According to rev-vdW-DF2, monoclinic NiAlCl6 in No. 12 (ε_biax = +4.5% in the (100) plane) has a N(E) within ~0.4 eV of EF of 0.365 states/eV per atom, a spin polarization P close to the Fermi level of 81.16 %, a largest on-site spin moment of 0.689 μ_B, an elastic strain energy of 20.36 meV/atom and a mean in-plane normal stress in the tension-positive convention of 3.446 GPa.
At the rev-vdW-DF2 level, NbPt4SSe9 in P3m1 shows a N(E) within ~0.4 eV of EF of 0.358 states/eV per atom.
According to SCAN+rVV10, Hf4Ni4BiSb3 in P21/m has a N(E) within ~0.4 eV of EF of 0.562 states/eV per atom.
At the AM05 level, tetragonal NiPtAuZn in No. 123 (FM) shows a N(E) within ~0.4 eV of EF of 0.958 states/eV per atom, a spin polarization P close to the Fermi level of -15.59 % and a largest on-site spin moment of 0.223 μ_B.
According to HSE06, tetragonal Ta8Co2AlGa in No. 89 (ε_biax = -2% in the (001) plane) has a N(E) within ~0.4 eV of EF of 0.557 states/eV per atom, an elastic strain energy of 19.13 meV/atom and a mean in-plane normal stress in the tension-positive convention of -9.575 GPa.
At the PBEsol level, HfNb3Pt4Si4 in Pm shows a N(E) within ~0.4 eV of EF of 0.521 states/eV per atom.
At the r²SCAN-L level, trigonal RbMoTeO6 in No. 149 shows a N(E) within ~0.4 eV of EF of 0.186 states/eV per atom.
According to rev-vdW-DF2, trigonal GeSn3S7Te in No. 156 (in the HfSn3S7Te lattice) has a N(E) within ~0.4 eV of EF of 0.213 states/eV per atom.
At the PBEsol level, GdSn3 in P4/mmm (-1.5% uniaxial strain along [110]) shows a N(E) within ~0.4 eV of EF of 0.855 states/eV per atom, a largest on-site spin moment of 6.949 μ_B, an elastic strain energy of 1.132 meV/atom and a uniaxial stress σ (positive in tension) of -1.041 GPa.
At the r2SCAN level, trigonal InAl2NAs2 in No. 156 shows a N(E) within ~0.4 eV of EF of 0.092 states/eV per atom.
According to r2SCAN, tetragonal Mn2Hf2CSi2 in No. 139 (spin-unpolarized) has a N(E) within ~0.4 eV of EF of 0.823 states/eV per atom and a total energy relative to the ferromagnetically initialized calculation of 214.7 meV per Mn atom.
According to PBEsol, tetragonal CuAu6Al in No. 123 has a N(E) within ~0.4 eV of EF of 0.336 states/eV per atom.
According to vdW-DF2, tetragonal Fe5CoRh2 in No. 123 has a N(E) within ~0.4 eV of EF of 0.956 states/eV per atom, a spin polarization P close to the Fermi level of -42.45 % and a largest on-site spin moment of 2.783 μ_B.
According to PBEsol, Mg2MoN3 in C2/c has a N(E) within ~0.4 eV of EF of 0.174 states/eV per atom.
According to rev-vdW-DF2+U, tetragonal FeMoSe4Cl in No. 129 has a N(E) within ~0.4 eV of EF of 0.454 states/eV per atom, a spin polarization P close to the Fermi level of -30.42 % and a largest on-site spin moment of 3.748 μ_B.
At the PBEsol level, triclinic Pd2Li13 in No. 2 shows a N(E) within ~0.4 eV of EF of 0.373 states/eV per atom.